[RPBE ΔSCF on r2SCAN+rVV10 geometries] bare NiAl (110) substrate, surface Al atom (bonded to 6 Ni and 4 Al, and to O of the adsorbate; 0.1 Å above the adsorbate-free surface's top heavy atom) beside intact adsorbed NO, coverage 1.08 per nm² (remark: its lab check passed, but had no case like this; its calibration, in a metal, may not carry over): aluminum 2p3/2 electron binding energy below the Fermi level after calibration against a single experimental peak = 73.08 eV
[HSE06 ΔSCF on r2SCAN+rVV10 geometries] chlorinated α-Al2O3(0001), with 5.1 terminal Cl and 5.1 bridging OH per nm², surface Al atom (bonded to 6 O; 3.6 Å below the surface's top heavy atom; one of 14 alike) (remark: its lab check passed, but had no case like this; its calibration, in a metal, may not carry over): vacuum-referenced Al 2p3/2 core-level binding energy calibrated against one experimental peak = 81.03 eV